DFT results

Crystal, Space group, Case, Functional, Remark, Result, experiment
Y4TeSe2, R-3m, "neutral Y-site vacancy (6-fold site), pure-element reservoirs, 28-atom supercell", DFT-r2SCAN, -, formation energy 0.92 eV, -
Ag2HgSnS3Te (010), Cm, 8.2 Å slab, DFT-HSE06, -, ionization potential 6.52 eV, -
ordered LaScHf0.5Zr0.5Pt2, C222, -, PET-OMat-S (machine-learned potential), -, formation energy -0.97 eV/atom, -
Ta3Si2, P4/mbm, "neutral Ta-site vacancy (6-fold site), supercell of 30 atoms", AM05, -, density of states within about 0.4 eV of the Fermi level 0.431 states/eV per atom, -
ordered Ba0.5Sr0.5 (10-10), P-3m1, 3.7 Å slab, DFT (LDA), doubtful, density of states within about 0.2 eV of the Fermi level 2.599 states/eV per atom, -
Cd2Hg3Zn2Te7, P1, "substitutional Au impurity at the Hg site (site 3 of 3), 1 in every 6 substituted", BEEF-vdW, doubtful: it includes the strain energy of another functional's geometry, substitution energy 0.49 eV, -
GeSiN2O (010), Cc, 11.3 Å slab, DFT-HSE06, -, calculated band gap 3.97 eV, -
ZnTiNb2O8, P2, "neutral Ti interstitial, 24-atom cell", DFT-r2SCAN, -, net spin moment of the cell 2.035 μB; largest spin moment on one atom 0.689 μB, -
Cs2TlCl5 (100), I4mm, 11.6 Å slab, GW (G0W0 from r2SCAN), -, calculated band gap 5.74 eV, -
chalcopyrite CdGeP2, I-42d, -, TASK, -, calculated widest gap near the Fermi level 1.855 eV; calculated gap between filled and empty levels 1.855 eV, "band gap 1.8 eV (chalcopyrite, 298 K)"
ZnTe (010), Pmmn, 13.2 Å slab, DFT-r2SCAN, -, ionization potential 5.30 eV, ZnTe (phase not stated): ionisation energy 5.76 eV (photothreshold)
ordered CdS0.125Se0.25Te0.625, Pmm2, "neutral Cd-site vacancy (next to 2 Se and 2 Te), pure-element reservoirs, 32-atom supercell", DFT-r2SCAN, -, formation energy 3.03 eV, -
La2NiRuO6, P21/c, "substitutional Sb impurity at the Ni site, 1 in every 4 substituted", BEEF-vdW, "doubtful: the moment doesn't fit the electron count, so bands are partly filled on this k-mesh", net spin moment of the cell 8.384 μB; largest spin moment on one atom 1.454 μB, -
Rh2PtNi, P4/mmm, -, DFT-PBEsol, -, density of states within about 0.4 eV of the Fermi level 1.441 states/eV per atom; largest spin moment on one atom 0.818 μB, -
Au3Cu3Ga, P63/m, "(0001) surface, 11.2 Å film", BLYP, -, work function 4.70 eV, -
AgAlO2 (110), I-42d, 7.0 Å slab, DFT-HSE06, -, ionization potential 6.66 eV, -